Simulation summary

DFT-r2SCAN gives a Zn atom (bonded to 4 O; 3.64 Å from the defect) at an O vacancy with one H 3.0 Å away (charge -1; as H on metal; the missing O was bonded to 1 In and 2 Zn; the metals nearest to the vacant site are In at 1.5 Å, Zn at 1.7 Å, Zn at 2.6 Å, Ga at 3.1 Å and Zn at 3.1 Å) in a-In–Ga–Zn–O with cation ratio In:Ga:Zn = 1:1:4 (remark: not checked against measurements; a learned potential made the glass; metals trap two of the electrons, and in HSE06 such forms are almost never as stable as charge +1; without the cell's charged background, about 0.2 eV higher per unit of positive charge; with the core hole its sign may differ) an initial-state ΔBE(Zn 1s) vs. the Zn mean in the defect-free film of 0.14 eV and a Zn 1s BE shift (initial state only, same atom, defective minus pristine) of -0.05 eV.
DFT-r2SCAN predicts that a Zn atom (bonded to 4 O; 3.95 Å from the defect) at an O vacancy holding one H (charge -1; as H on metal; the missing O was bonded to 1 In, 1 Ga and 1 Zn; nearest metals Ga at 1.5 Å, Zn at 1.9 Å, In at 2.0 Å, Zn at 3.4 Å and Zn at 3.7 Å) in a-In–Ga–Zn–O with cation ratio In:Ga:Zn = 2:1:2 (remark: not checked against measurements; a learned potential made the glass; it may ionize in a larger cell; metals trap two of the electrons, and in HSE06 such forms are almost never as stable as charge +1; without the cell's charged background, about 0.2 eV higher per unit of positive charge; with the core hole its sign may differ) has an initial-state ΔBE(Zn 1s) vs. the Zn mean in the defect-free film of 0.08 eV and a Zn 1s BE shift (initial state only, same atom, defective minus pristine) of 0.07 eV.
DFT-r2SCAN gives a Zn atom (bonded to 4 O; 3.43 Å from the defect) at an O vacancy (charge 0; the missing O was bonded to 1 Ga and 3 Zn; nearest metals Zn at 1.4 Å, Zn at 1.8 Å, Zn at 1.9 Å, Ga at 3.0 Å and Zn at 3.4 Å) in amorphous Ga-Zn-O with Ga:Zn = 1:5 (remark: not checked against measurements; a learned potential made the glass; includes a lasting rearrangement of the glass; with the core hole its sign may differ) an initial-state ΔBE(Zn 1s) vs. the Zn mean in the defect-free film of -0.39 eV and a Zn 1s BE shift (initial state only, same atom, defective minus pristine) of -0.23 eV.
DFT-r2SCAN predicts that a Zn atom (bonded to 4 O; 3.64 Å from the defect) at an O vacancy (charge 0; the missing O was bonded to 4 Zn; nearest metals Zn at 1.6 Å, Zn at 1.7 Å, Zn at 1.8 Å, Zn at 2.5 Å and In at 3.0 Å) in amorphous In-Zn-O with In:Zn = 1:5 (remark: not checked against measurements; a learned potential made the glass; it may ionize in a larger cell; with the core hole its sign may differ) has an initial-state ΔBE(Zn 1s) vs. the Zn mean in the defect-free film of 0.20 eV and a Zn 1s BE shift (initial state only, same atom, defective minus pristine) of -0.01 eV.
DFT-r2SCAN gives a Zn atom (bonded to 4 O; 3.29 Å from the defect) at interstitial H (charge -1; as H on metal; nearest metals Zn at 1.6 Å, Zn at 2.0 Å, Zn at 2.7 Å, Zn at 2.9 Å and Zn at 3.0 Å) in amorphous Ga-Zn-O with Ga:Zn = 1:2 (remark: not checked against measurements; a learned potential made the glass; usually not the lowest form at this charge; includes a lasting rearrangement of the glass; without the cell's charged background, about 0.2 eV higher per unit of positive charge; with the core hole its sign may differ) an initial-state ΔBE(Zn 1s) vs. the Zn mean in the defect-free film of 0.16 eV and a Zn 1s BE shift (initial state only, same atom, defective minus pristine) of 0.25 eV.
DFT-r2SCAN predicts that a Zn atom (bonded to 4 O; 2.73 Å from the defect) at interstitial H (charge -1; as a hydroxyl; nearest metals In at 2.4 Å, In at 2.6 Å, Zn at 2.7 Å, Zn at 2.7 Å and In at 2.8 Å) in amorphous In-Zn-O with In:Zn = 2:1 (remark: not checked against measurements; a learned potential made the glass; it may ionize in a larger cell; metals trap two of the electrons, and in HSE06 such forms are almost never as stable as charge +1; without the cell's charged background, about 0.2 eV higher per unit of positive charge; with the core hole its sign may differ) has an initial-state ΔBE(Zn 1s) vs. the Zn mean in the defect-free film of -0.40 eV and a Zn 1s BE shift (initial state only, same atom, defective minus pristine) of -0.25 eV.
DFT-r2SCAN gives a Zn atom (bonded to 4 O; 3.65 Å from the defect) at interstitial H (charge -1; as a hydroxyl; nearest metals Ga at 2.4 Å, Zn at 2.4 Å, Zn at 2.5 Å, Ga at 3.0 Å and Ga at 3.4 Å) in amorphous Ga-Zn oxide (Ga:Zn = 2:1) (remark: not checked against measurements; a learned potential made the glass; metals trap two of the electrons; includes a lasting rearrangement of the glass; without the cell's charged background, about 0.2 eV higher per unit of positive charge; with the core hole its sign may differ) an initial-state ΔBE(Zn 1s) vs. the Zn mean in the defect-free film of -0.45 eV and a Zn 1s BE shift (initial state only, same atom, defective minus pristine) of -0.04 eV.
DFT-r2SCAN gives a Zn atom (bonded to 4 O; 3.49 Å from the defect) at interstitial H (charge -1; as H on metal; nearest metals Zn at 1.6 Å, Zn at 1.8 Å, Ga at 2.5 Å, Zn at 3.1 Å and In at 3.2 Å) in a-In–Ga–Zn–O with cation ratio In:Ga:Zn = 1:3:6 (remark: not checked against measurements; a learned potential made the glass; usually not the lowest form at this charge; without the cell's charged background, about 0.2 eV higher per unit of positive charge; with the core hole its sign may differ) an initial-state ΔBE(Zn 1s) vs. the Zn mean in the defect-free film of -0.21 eV and a Zn 1s BE shift (initial state only, same atom, defective minus pristine) of 0.05 eV.
DFT-r2SCAN gives a Zn atom (neighbours O at 1.88, 1.89 and 1.95 Å; nearest metal In at 2.95 Å; 2.12 Å from the defect) at an O vacancy (charge +2; the missing O was bonded to 1 Ga and 3 Zn; nearest metals Zn at 2.1 Å, Zn at 2.3 Å, Ga at 2.9 Å, Zn at 2.9 Å and Zn at 3.4 Å) in a-In–Ga–Zn–O with cation ratio In:Ga:Zn = 1:1:2 (remark: not checked against measurements; a learned potential made the glass; without the cell's charged background, about 0.2 eV higher per unit of positive charge; with the core hole its sign may differ) an initial-state ΔBE(Zn 1s) vs. the Zn mean in the defect-free film of 0.87 eV and a Zn 1s BE shift (initial state only, same atom, defective minus pristine) of 0.74 eV.
DFT-r2SCAN predicts that a Zn atom (bonded to 4 O; to 5 O without the defect; 3.23 Å from the defect) at an O vacancy with one H 4.2 Å away (charge +1; as H on metal; the missing O was bonded to 3 In and 1 Zn; the metals nearest to the vacant site are In at 2.0 Å, In at 2.3 Å, In at 2.5 Å, Zn at 2.6 Å and Zn at 2.6 Å) in amorphous In-Zn-O with In:Zn = 1:1 (remark: not checked against measurements; a learned potential made the glass; without the cell's charged background, about 0.2 eV higher per unit of positive charge; with the core hole its sign may differ) has an initial-state ΔBE(Zn 1s) vs. the Zn mean in the defect-free film of 0.20 eV and a Zn 1s BE shift (initial state only, same atom, defective minus pristine) of 0.11 eV.
DFT-r2SCAN gives a Zn atom (bonded to 4 O; 3.52 Å from the defect) at interstitial H (charge -1; as H on metal; nearest metals Zn at 1.7 Å, Zn at 1.7 Å, Zn at 2.6 Å, Zn at 2.7 Å and Zn at 2.9 Å) in amorphous In-Zn-O with In:Zn = 1:2 (remark: not checked against measurements; a learned potential made the glass; usually not the lowest form at this charge; includes a lasting rearrangement of the glass; without the cell's charged background, about 0.2 eV higher per unit of positive charge; with the core hole its sign may differ) an initial-state ΔBE(Zn 1s) vs. the Zn mean in the defect-free film of 0.06 eV and a Zn 1s BE shift (initial state only, same atom, defective minus pristine) of 0.06 eV.
DFT-r2SCAN predicts that a Zn atom (bonded to 4 O; 3.53 Å from the defect) at interstitial H (charge -1; as a hydroxyl; nearest metals Zn at 2.4 Å, Ga at 2.5 Å, Ga at 2.6 Å, Zn at 2.6 Å and Ga at 2.9 Å) in amorphous Ga-Zn-O with Ga:Zn = 1:1 (remark: not checked against measurements; a learned potential made the glass; metals trap two of the electrons; without the cell's charged background, about 0.2 eV higher per unit of positive charge; with the core hole its sign may differ) has an initial-state ΔBE(Zn 1s) vs. the Zn mean in the defect-free film of -0.04 eV and a Zn 1s BE shift (initial state only, same atom, defective minus pristine) of 0.07 eV.
DFT-r2SCAN predicts that a Zn atom (bonded to 4 O; 2.78 Å from the defect) at an O vacancy with one H 3.8 Å away (charge -1; as H on metal; the missing O was bonded to 1 Ga and 2 Zn; the metals nearest to the vacant site are In at 1.6 Å, In at 1.8 Å, Zn at 1.9 Å, Zn at 3.5 Å and In at 3.6 Å) in a-In–Ga–Zn–O with cation ratio In:Ga:Zn = 5:1:3 (remark: not checked against measurements; a learned potential made the glass; it may ionize in a larger cell; metals trap two of the electrons, and in HSE06 such forms are almost never as stable as charge +1; without the cell's charged background, about 0.2 eV higher per unit of positive charge; with the core hole its sign may differ) has an initial-state ΔBE(Zn 1s) vs. the Zn mean in the defect-free film of 0.42 eV and a Zn 1s BE shift (initial state only, same atom, defective minus pristine) of 0.02 eV.
DFT-r2SCAN gives a Zn atom (bonded to 4 O; 2.59 Å from the defect) at interstitial H (charge +1; as a hydroxyl; nearest metals Zn at 2.4 Å, Zn at 2.4 Å, Zn at 2.6 Å, Zn at 2.6 Å and In at 2.6 Å) in amorphous In-Zn-O with In:Zn = 1:3 (remark: not checked against measurements; a learned potential made the glass; without the cell's charged background, about 0.2 eV higher per unit of positive charge; with the core hole its sign may differ) an initial-state ΔBE(Zn 1s) vs. the Zn mean in the defect-free film of 0.35 eV and a Zn 1s BE shift (initial state only, same atom, defective minus pristine) of -0.03 eV.
DFT-r2SCAN gives a Zn atom (bonded to 4 O; 3.62 Å from the defect) at interstitial H (charge +1; as a hydroxyl; nearest metals Zn at 2.6 Å, Ga at 2.8 Å, In at 2.8 Å, In at 2.8 Å and Ga at 2.9 Å) in amorphous In-Ga-Zn oxide (In:Ga:Zn = 2:1:3) (remark: not checked against measurements; a learned potential made the glass; includes a lasting rearrangement of the glass; without the cell's charged background, about 0.2 eV higher per unit of positive charge; with the core hole its sign may differ) an initial-state ΔBE(Zn 1s) vs. the Zn mean in the defect-free film of 0.10 eV and a Zn 1s BE shift (initial state only, same atom, defective minus pristine) of 0.06 eV.
DFT-r2SCAN predicts that a Zn atom (neighbours O at 1.94, 1.95 and 2.05 Å; H at 1.76 Å; nearest metal Zn at 2.62 Å; 1.76 Å from the defect) at an O vacancy holding two H (charge +2; as one H on metal and a hydroxyl; the missing O was bonded to 1 Ga and 3 Zn; nearest metals Zn at 1.8 Å, Zn at 1.9 Å, Ga at 2.2 Å, Zn at 2.9 Å and Ga at 3.3 Å) in a-In–Ga–Zn–O with cation ratio In:Ga:Zn = 1:3:2 (remark: not checked against measurements; a learned potential made the glass; without the cell's charged background, about 0.2 eV higher per unit of positive charge; with the core hole its sign may differ) has an initial-state ΔBE(Zn 1s) vs. the Zn mean in the defect-free film of 0.67 eV and a Zn 1s BE shift (initial state only, same atom, defective minus pristine) of 0.65 eV.